Simulation summary

- ZrTi$_{3}$O$_{8}$ (space group #3), +0.8% strain applied along the [001] axis: GFN1-xTB (tight binding) hole eff. mass (directional harmonic avg.) 1.397 m_e, energy difference ΔE with respect to the unstrained lattice 0.386 meV/atom, stress along the uniaxial loading direction (positive for tension) 1.536 GPa
- NiS (space group Fm-3m), +1% biaxial strain in the (001) plane: revPBE D(E$_{F}$) 0.751 states/eV per atom, average electron speed at the Fermi level 6.238 10⁵ m/s, energy difference ΔE with respect to the unstrained lattice 2.111 meV/atom, half-trace of the in-plane stress tensor (compression negative) 2.313 GPa
- LaAl$_{6}$ (space group #125): MACE-MPA-0 (machine-learned potential) wavenumber of the lowest-lying optical phonon at the Brillouin zone centre (negative if imaginary) 38.54 1/cm
- Si2CGe (space group P-4m2), +2% biaxial strain in the (001) plane, other dimensions held: PBE mean nearest-neighbour (NN) spacing 2.111 angstrom, min. C–1NN distance 2.033 angstrom, distance from C to its farthest first-shell neighbor 2.033 angstrom
- In$_{3}$AlP$_{4}$ (space group #160), under biaxial strain of -1% in the (0001) plane: PBEsol (remark: doubtful) static dielectric constant ε$_{0}$ 13
- Pb$_{2}$Sn$_{2}$S$_{3}$Se (space group #6): PBEsol min. Sn–1NN distance 2.798 angstrom, distance from Sn to its farthest first-shell neighbor 3.014 angstrom
- Hf$_{2}$CoPt$_{3}$Si$_{4}$ (space group #21): PW91 (remark: doubtful: the smearing may have much effect on the result) magnetic moment per atom 0.1 μ_B/atom
- LaYO$_{3}$ (space group #156), under an applied pressure of 20 GPa: PBE computed lowest direct bandgap 4.433 eV
- Hf$_{5}$CN$_{4}$ (space group #166), -1.5% strain applied along the [1$\bar{1}$00] axis: PBE electronic DOS in a window of about ±0.2 eV centered on the Fermi energy 0.300 states/eV per atom, energy difference ΔE with respect to the unstrained lattice 3.197 meV/atom, stress along the uniaxial loading direction (positive for tension) -5.750 GPa
- SnSiO4 (space group I41md): GW (G0W0 from PBE) computed E$_{g}$ 4.5 eV
- Ga$_{3}$AlN$_{4}$ (space group #6), under biaxial strain of -3% in the (001) plane: PBE mean atomic volume 11 Å³ per atom
- NaCaIn$_{3}$P$_{4}$ (space group #215), cell parameters taken from NaSrIn$_{3}$P$_{4}$: PBE computed lowest direct bandgap 0.324 eV
- Ni$_{2}$PdSn (space group #225): PBE wavenumber of the lowest-lying optical phonon at the Brillouin zone centre (negative if imaginary) 146.4 1/cm
- CuF2, sheet, on the lattice of AgF2: PBEsol mean nearest-neighbour (NN) spacing 1.940 angstrom, mean distance between the copper site and the 4 closest atoms 1.940 angstrom
- Al$_{2}$Ga$_{2}$N$_{3}$As (space group #156): rev-vdW-DF2 ρ 4.538 g/cm^3, mean nearest-neighbour (NN) spacing 1.993 angstrom, lattice parameter a 3.111 angstrom, lattice parameter c 13.55 angstrom, mean distance between the gallium site and the 4 closest atoms 1.934 angstrom
- 3R-InAgO$_{2}$, cell parameters taken from LuAgO$_{2}$: PBE (remark: doubtful: the gap is so narrow that the bands may be crossed or inverted) computed E$_{g}$ 0.1 eV; vs measured: unstrained InAgO2 (α, delafossite, R-3m): band gap = 1.9 eV